amorphous SiO2 surface with an OH density of 4.1 nm⁻², tricarbonyl(cycloheptatriene)molybdenum adsorbed, 1.45 nm² surface unit cell | transition-state theory on HSE06-D3(BJ)//r2SCAN+rVV10 (remark: not checked against measurements; one patch of a glass that a learned potential made; the slab has a lower form) | Arrhenius activation energy of molecular desorption at 250 °C 1.16 eV | log10 of the molecular desorption rate constant in s⁻¹ at 150 °C 5.3 | log10 of the molecular desorption rate constant in s⁻¹ at 250 °C 8.0 | log10 of the molecular desorption rate constant in s⁻¹ at 350 °C 9.8 | log10 of the molecular desorption rate constant in s⁻¹ at 450 °C 11.1